First-principles data

InGa2As2Sb (Cm) by DFT (LDA) → cell volume per atom 26 A^3/atom
CaMgTl₂BrCl₅ (P1, no. 1), at p = 3 GPa by hybrid DFT (HSE06) → calculated Eg^dir 4.473 eV
NiZnGe (Pmmm, no. 47) by SevenNet-0 (machine-learned potential) → compression modulus 113 GPa
CsK₂Nb₃O₉ (P3m1, no. 156) by LAK → hole effective mass mh* harmonically averaged over directions 1.825 mₑ
Ba4BiAsO8 (Cmmm), -0.75% uniaxial strain along [100] by r2SCAN-L → cell volume per atom 17 A^3/atom
In5N2P2As (R3m) by HSEsol → electronic density of states near the Fermi level (within about 0.2 eV) 0.060 states/eV per atom
RuPd2Al3 (P4/mmm) by hybrid DFT (HSE06) → cell volume per atom 14 A^3/atom
SrIn5 (P6/mmm) by optB86b-vdW → cell volume per atom 27 A^3/atom
L12 NbZn₃ (Pm-3m, no. 221) by hybrid DFT (HSE06) (remark: without LO-TO splitting) → highest phonon wavenumber at q = 0 (without LO–TO splitting) 244 cm-1
Sc₂AsTe (P6₃/mmc, no. 194), -2% (0001) biaxial strain by PET-OMat-S (machine-learned potential) → cell volume per atom 22 A^3/atom
YScInN₃ (Imm2, no. 44), -1% (001) biaxial strain by RS-DDH → calculated energy gap 2.0 eV
Ga₆SbAs₅ (Cm, no. 8) by hybrid DFT (HSE06) → calculated energy gap 0.7 eV
La₂NiPd₃As₄ (C222, no. 21) by PBEsol+DMFT → largest persistent d-electron local moment in the paramagnet 0.062 μB, largest instantaneous d-shell magnetic moment 0.976 μB, quasiparticle mass enhancement 1.111
BaAuNiAs₂ (I-4m2, no. 119) by DFT (PBEsol) (remark: without LO-TO splitting) → highest phonon wavenumber at q = 0 (without LO–TO splitting) 204 cm-1
Ca₂VNi₂ (C2/m, no. 12) by PET-OMat-S (machine-learned potential) → isotropic shear modulus μ (Hill approximation) 27.70 GPa, Hill-averaged Young's modulus 71.37 GPa, highest zone-center phonon frequency of the computed cell 247.0 cm-1, ν_VRH 0.288, polycrystalline longitudinal sound velocity 4.723 km s⁻¹, vt (polycrystal) 2.576 km s⁻¹
rock salt stannous selenide, uniaxial strain ε = -4.5% along [111] by Hartree-Fock+SOC → elastic strain energy 23.39 meV/atom, longitudinal stress in uniaxial tension (+) or compression (−) -3.658 GPa